bare TiN(100), reaction [C2F3O2]* + MoO2Cl2 → Cl* + [C2F3O2]MoO2Cl* at a full inhibitor layer of CF3COOH (bound by CF3COOH → C2O2F3* + ½ H2; 5.6 per nm²), 1.78 nm² cell by rev-vdW-DF2//r2SCAN+rVV10 (remark: not checked against measurements; from a constrained structure, not a true saddle) => apparent activation energy relative to the separated reactants 3.52 eV, ΔE‡ (from the adsorbed state) 3.73 eV
amorphous SiO2 with 4.1 OH/nm², reaction O-H* + HfCp2Me2 → O-Hf(C5H5)2Me* + CH4 (HfCp2Me2 = bis(cyclopentadienyl)dimethylhafnium) at a full inhibitor layer of acetic acid (bound by AcOH + OH* → C2H3O2* + H2O; 3.4 per nm²), 1.45 nm² supercell by rev-vdW-DF2//r2SCAN+rVV10 (remark: not checked against measurements; one patch of a glass that a learned potential made; the slab has a lower form) => apparent activation energy relative to the separated reactants 0.92 eV, ΔE‡ (from the adsorbed state) 1.61 eV, E_TS(inhibited) − E_TS(uninhibited), each at its best site 1.64 eV
amorphous Si3N4, surface groups: 4.3 NH2/nm² + 4.3 NH/nm², reaction Mo(CO)6 → MoC6O6(NH2)* (in which the surface's Si-N bond parts, with what it took from the surface in brackets) at a full inhibitor layer of acetic acid (bound by AcOH + NH2* → C2H3O2* + NH3; 4.3 per nm²), 1.16 nm² supercell by HSE06-D3(BJ)//r2SCAN+rVV10 (remark: not checked against measurements; its edge-sharing tetrahedra may be unusually reactive; one patch of a glass that a learned potential made; the slab has a lower form) => apparent activation energy relative to the separated reactants 1.05 eV, ΔE‡ (from the adsorbed state) 1.69 eV, E_TS(inhibited) − E_TS(uninhibited), each at its best site 0.17 eV, E(adsorbed products) − E(separated reactants) -0.57 eV
amorphous HfO2 with 6.7 OH/nm², reaction O-H* + HfCl4 → O-HfCl3* + HCl at a full inhibitor layer of iodoethane (bound by EtI → C2H5* + I*; 1.7 per nm²), less one molecule per cell,, 1.19 nm² supercell by optB88-vdW//r2SCAN+rVV10 (remark: not checked against measurements; one patch of a glass that a learned potential made) => apparent activation energy relative to the separated reactants -0.89 eV, ΔE‡ (from the adsorbed state) 1.44 eV, E_TS(inhibited) − E_TS(uninhibited), each at its best site 0.60 eV, E(adsorbed products) − E(separated reactants) -1.55 eV, overall reaction energy, separated reactants to separated products -0.92 eV